orthorhombic ScSbO4 (Cmmm) was studied in r²SCAN, where its E_f equals -2.56 eV/atom.

Within r2SCAN+rVV10, monoclinic NbTeI (Cm) is found to have an E_f of -0.58 eV/atom.

orthorhombic ScIn2Sn2 (Cmmm) was studied in GGA-PBE, where its E_f equals -0.21 eV/atom.

hexagonal potassium antimonide (K3Sb) (P63/mmc) was studied in r2SCAN+rVV10, where its E_f equals -0.55 eV/atom. Experimentally, it has a formation enthalpy of -188 kJ/mol, or -0.487 eV/atom (hexagonal DO18, 298 K).

tetragonal MgAl4Sb5 (I-4) was studied in r2SCAN+rVV10, where its E_f equals -0.19 eV/atom.

monoclinic LaBiSb2O8 (C2) was studied in r²SCAN, where its E_f equals -2.00 eV/atom.

gamma-lithium metaborate was studied in r²SCAN, where its E_f equals -2.56 eV/atom. When LiBO2 (P21/c) is measured, the formation enthalpy is -246 kcal/mol (polycrystal, 298 K, solution calorimetry).

Within r2SCAN+rVV10, PtGaO2 (R-3m) is found to have an E_f of -1.44 eV/atom.

YbBi2 (I4/mmm) was studied in r2SCAN+rVV10, where its E_f equals -0.58 eV/atom.

Within r²SCAN, ThMn2Al20 (Fd-3m) is found to have an E_f of -0.15 eV/atom.

Within r²SCAN, orthorhombic nickel diphosphide (NiP2) (Pnnm) is found to have an E_f of -0.44 eV/atom. As measured, NiP2 (C2/c) has a formation enthalpy of -129.3 kJ/mol (298 K, relative to white phosphorus).

Within r²SCAN, rhombohedral chromium sesquisulfide (Cr2S3) (R-3c) is found to have an E_f of -1.04 eV/atom. In the lab, Cr2S3 (phase not stated) shows a formation enthalpy of -110 kcal/mol (298 K).

LiHf2N3 (Cmcm) was studied in HSE, where its E_f equals -1.53 eV/atom.

InTeCl (P3m1) was studied in HSE06+D3, where its E_f equals -0.74 eV/atom.

cubic MgAuN (F-43m) was studied in r²SCAN, where its E_f equals 0.35 eV/atom.

MgWO4 (I41/a) was studied in r²SCAN, where its E_f equals -2.54 eV/atom. Experimentally, MgWO4 (P2/c) has a formation enthalpy of -345.2 kcal/mol (298 K).

orthorhombic PbSnTa2S4 (Pmm2) (spin-unpolarized) was studied in r²SCAN, where its E_f equals -0.97 eV/atom.

Within r²SCAN, rhombohedral AgRhS2 (R-3m) is found to have an E_f of -0.47 eV/atom.

Within r²SCAN, rhombohedral rubidium zirconium phosphate (RbZr2(PO4)3) (R-3c) is found to have an E_f of -2.97 eV/atom.

cubic Sr2YSbO6 (Fm-3m) was studied in r2SCAN+rVV10, where its E_f equals -2.96 eV/atom.

rhombohedral K4BaP2 (R-3m) was studied in r²SCAN, where its E_f equals -0.50 eV/atom.

Within r²SCAN, NaHg3 (Pm-3m) is found to have an E_f of -0.20 eV/atom.

NaNbTeS (P21/m) was studied in r²SCAN, where its E_f equals -1.09 eV/atom.

Within r2SCAN+rVV10, tetragonal BaAgSeF (P4/nmm) is found to have an E_f of -2.30 eV/atom.